First-principles data

Cu2 Hf1 Sc1 in Fm-3m, no. 225 by r2SCAN => electronic DOS at the Fermi energy 0.81 per eV per atom
In1 Ir2 Sn1 Sr1 in P4/nmm, no. 129 by r2SCAN => bulk modulus B0 112 GPa
YRh2PtB in P4/mmm by r2SCAN => mean Y Bader volume 13.3 Å3, mean Rh Bader volume 17.6 Å3, mean Pt Bader volume 19.9 Å3, mean B Bader volume 6.2 Å3
Ca1 F6 Ti1 in R-3, no. 148 by r2SCAN => shortest Ti–F distance 1.87 Å, shortest Ca–F distance 2.25 Å
In1 Si3 Y4 in Pmm2, no. 25 by r2SCAN => reflectance at a wavelength of 450 nm 42 %, reflectance at a wavelength of 550 nm 43 %, reflectance at a wavelength of 633 nm 40 %, reflectance at a wavelength of 650 nm 40 %
Ca4 In1 Ru1 in C2/c, no. 15 by r2SCAN => In quadrupolar coupling magnitude 143 MHz, highest-frequency In NQR line 23.7 MHz
Al6 Cu3 Ni1 in P3m1, no. 156 by r2SCAN (remark: metallic, and in good metals electrons carry most of the heat) => Pugh's ratio B/G 1.64, longitudinal wave velocity 6.89 km/s, transverse wave speed cT 4.00 km/s, average speed of sound 4.44 km/s, Debye characteristic temperature 545 K, theoretical minimum κL 1.4 W/m-K
Nd1 Ni1 Sn1 in Pnma, no. 62 by r2SCAN => shortest Ni–Sn distance 2.64 Å, shortest Nd–Ni distance 3.04 Å
KNpF5 in C2/c by r2SCAN+U => enthalpy of formation -3.7 eV/atom
N1 Sc2 Te1 in R-3m, no. 166 by r2SCAN => Drude plasma frequency 3.41 eV, RMS Fermi velocity 3.40 ×10⁵ m/s, product of electrical resistivity ρ and carrier mean free path λ 15.8 ×10⁻¹⁶ Ω m², smallest principal plasma frequency 1.16 eV, maximum Drude plasma frequency 4.09 eV, resistivity scaling figure of merit ρλ for the best axis 11.0 ×10⁻¹⁶ Ω m²
Zr3Pd4Bi2Sb2 in I-42m by r2SCAN => valence-band hole effective mass within the ab plane 0.75 m_0, m*h,∥c 0.79 m_0
Si2 Sn1 Sr2 in Cmmm, no. 65 by r2SCAN => principal component of the electric field gradient at the strontium site 2.58 ×10²¹ V/m², (Vxx − Vyy)/Vzz at the Sr site 0.23, Sr quadrupolar coupling magnitude 19.0 MHz, highest-frequency Sr NQR line 3.15 MHz, principal component of the electric field gradient at the tin site -23.6 ×10²¹ V/m², (Vxx − Vyy)/Vzz at the Sn site 0.73